DFT results

compound; symmetry; case; method; remark; result
AuCu2Al3; P4/mmm; -; r2SCAN meta-GGA; -; average DOS within approximately ±0.4 eV of the Fermi level 0.252 states/eV per atom
PdPtFe₄; P2/m; -; r2SCAN meta-GGA; doubtful; average DOS within approximately ±0.4 eV of the Fermi level 0.754 states/eV per atom
HfNa₂I₆; -; two-dimensional structure; GGA-PBEsol; -; ionization potential 6.50 eV
Y₈CSe₃S₄; R3̄m; point defect v_S× (site 2 of 2), 32 atoms/cell; GGA-PBEsol; -; average DOS within approximately ±0.4 eV of the Fermi level 0.374 states/eV per atom
Cu₃La₂Si; P6₃/mmc; (101̄0) facet, film thickness 9.5 Å; r2SCAN meta-GGA; -; "mean distance to the closest neighbouring atom 2.651 Å; vertical distance between the film's topmost and bottommost nuclei 8.280 Å; shortest interatomic contact 2.449 Å"
ordered W₀.₂₅Mo₀.₇₅P₁.₅As₀.₅; Cm; point defect As_Mo× (site 3 of 3), 36 atoms/cell; r2SCAN-L; -; average DOS within approximately ±0.4 eV of the Fermi level 0.237 states/eV per atom
Ta2WCN2; P1; O substituting for N (site 2 of 2), 1 in 12; r2SCAN+rVV10; doubtful: it includes the strain energy of another functional's geometry; substitutional energy -0.77 eV
RuZr₅; P4/mmm; point defect Hf_Zr (site 3 of 3), 1-in-20 replacement; PET-MAD-S 1.6 (machine-learned potential); -; substitutional energy 0.05 eV
Ti2Ta2Co; I4/mmm; neutral Ti-on-Co antisite, 25-atom cell; r2SCAN meta-GGA; doubtful; "DOS spin polarization near EF -6.85 %; total spin moment per cell 0.911 μB; largest atomic spin magnetic moment 1.212 μB"
CuRbCl₃; C2/c; point defect v_Cu× (site 1 of 2), 40 atoms/cell; DFT-LDA; doubtful: the moment doesn't fit the electron count, so bands are partly filled on this k-mesh; "total spin moment per cell 2.899 μB; largest atomic spin magnetic moment 0.397 μB"
ordered YAuSi₀.₇₅Ge₀.₂₅; Cm; -; r2SCAN meta-GGA; -; "average distance between Si and its 3 nearest neighbours 2.485 Å; average distance between Ge and its 3 nearest neighbours 2.550 Å"
Sc2TaNbO8; I-4; -; AK13; -; effective mass of electrons 2.76 m_e
ordered Ge₀.₁₂₅Si₀.₈₇₅; P1; point defect Ge_Si× (site 5 of 14), supercell of 32 atoms, under silicon-rich conditions; HSE06 hybrid DFT; doubtful: it includes the strain energy of another functional's geometry; formation energy E_f 0.02 eV
Fe3Co4Ni5; P-4m2; neutral Co-on-Ni antisite (site 3 of 3), 48-atom cell; BEEF-vdW; -; "average DOS within approximately ±0.4 eV of the Fermi level 0.851 states/eV per atom; DOS spin polarization near EF -52.11 %; total spin moment per cell 70.35 μB; largest atomic spin magnetic moment 2.706 μB"
A15 CoV₃; -; point defect Ir_V, 1-in-24 replacement; PET-OMat-S (machine-learned potential); -; substitutional energy -0.89 eV
In₃Ti; I4/mmm; (100) facet, film thickness 6.2 Å; r2SCAN meta-GGA; -; surface energy 1.07 J m-2